Simulation summary

Compound  System  Functional  Remark  Result
α-alumina  gallium on the aluminum site complexed with chlorine on the oxygen site (Ga_Al–Cl_O), charge 0, spin 1/2, about C1 symmetry  PBEsol on HSE06 geometries  this charge is never the stable one  total aluminum spin population 0.04 electrons; total chlorine spin population 0.05 electrons; total gallium spin population 0.41 electrons; total oxygen spin population 0.50 electrons
2H-aluminum nitride  zinc on the aluminum site complexed with germanium on the aluminum site (Zn_Al–Ge_Al), charge -1, spin 1/2, about C1 symmetry  PBEsol on HSE06 geometries  this charge is never the stable one  total aluminum spin population 0.22 electrons; total germanium spin population 0.23 electrons; total nitrogen spin population 0.55 electrons; total zinc spin population 0.00 electrons